Simulation summary

Within DFT (PBEsol), grain boundary diffusion of P along the Σ5 (210)[001] symmetric tilt grain boundary in fcc Rh (remark: the same calculation in r2SCAN missed its lab check) is found to have a Q ∥ [001] (incl. any defect formation) of 1.52 eV, a Q ∥ [1-20] (incl. any defect formation) of 1.95 eV, a change in diffusion activation energy from bulk to boundary (direction of lowest activation energy) of -0.99 eV and a Qgb,min − Q_bulk + E_seg of -2.87 eV.

An O atom (bonded to 1 Ga and 3 Zn; 3.87 Å from the defect) at an O vacancy with one H 2.8 Å away (charge -1; as H on metal; the missing O was bonded to 1 Ga and 2 Zn; the metals nearest to the vacant site are Zn at 1.5 Å, Ga at 1.6 Å, Zn at 1.9 Å, Zn at 3.2 Å and Zn at 3.5 Å) in a-GaZnO (Ga:Zn = 1:5) was studied in r2SCAN meta-GGA (remark: not checked against measurements; a learned potential made the glass; metals trap two of the electrons, and in HSE06 such forms are almost never as stable as charge +1; without the cell's charged background, about 0.2 eV higher per unit of positive charge; with the core hole its sign may differ), where its O 1s BE shift (initial state only) vs. mean O BE of the defect-free film equals 0.38 eV and its defect-induced initial-state shift in the O 1s binding energy of the same atom equals -0.06 eV.

Within harmonic transition-state theory on rev-vdW-DF2, the conversion of adsorbed 1,3-cyclohexadiene into cyclo[CH2CHCHCHCHCH]* and H* on Ru(0001) precovered with 4.9 C2H5/nm² (1.02 nm² cell, chd: 1,3-cyclohexadiene) (remark: this method missed its lab check on clean surfaces' barriers; the layer has a lower arrangement that the search missed; the layer rearranges into a higher form than its reference, and a lower one may exist; the search may have missed a lower arrangement of the layer; any barrier to entering the layer is left out; may be too fast, as any rise to the separated fragments isn't counted) is found to have a log10 of the probability of reaction per impinging gas molecule at 300 °C, provided the layer does not block it of -0.4.

Within LAK on r2SCAN geometries, an O atom (bonded to 4 In; 2.43 Å from the defect) at interstitial H (charge -1; as a hydroxyl; nearest metals Zn at 2.5 Å, In at 2.6 Å, In at 2.6 Å, Zn at 2.7 Å and In at 2.9 Å) in a-InZnO (In:Zn = 2:1) (remark: such values missed their lab check; a learned potential made the glass; it may ionize in a larger cell; metals trap two of the electrons, and in HSE06 such forms are almost never as stable as charge +1; includes a lasting rearrangement of the glass; the sign means little, as η is near 1) is found to have a ¹⁷O quadrupolar coupling constant C_Q of -1.64 MHz.